Computed values

According to HSE06 hybrid DFT, the (211) face of Nd3Au3Bi4 in I-43d, cubic (top layer Au, then Bi, from the bulk band edges) (remark: 4f levels left out) has an electron affinity of 4.04 eV.
At the r2SCAN meta-GGA level, the (001) face of Y2Cu(SO4)2(TeO3)2 in P-1, triclinic (top layer Y, then O, from the bulk band edges) shows an electron affinity of 4.94 eV.
At the HSE06 hybrid DFT level, the (110) face of Ag2Ga2Se3S in C2, monoclinic (top layer Ag, then Se, from the bulk band edges) shows an electron affinity of 4.21 eV.
At the r2SCAN+rVV10 level, the (11-20) surface of Mg3In2Se6 in R3 (ending in Se (out of Mg2Se2) over Mg (out of MgSe) and In2Se3, from the bulk band edges) shows an electron affinity of 4.47 eV.